First-principles data

When the reaction HfCl4 → HfCl3* + Cl* at a full inhibitor layer of bis(dimethylamino)dimethylsilane (bound by SiMe2(NMe2)2 + H* → SiC4H12N* + C2H7N; 1.7 per nm²) on amorphous HfO2 film surface with an areal OH density of 6.7/nm² (cell footprint 1.19 nm²) is calculated with r2SCAN+rVV10 (remark: includes a rearrangement of the surface; one patch of a glass that a learned potential made), the d_TS(Hf–O), reacting atoms is 2.06 Å, the TS Cl···Hf distance, shorter reacting contact is 2.63 Å and the transition-state Cl-Hf distance of the reacting pairs, longer of the two is 4.37 Å.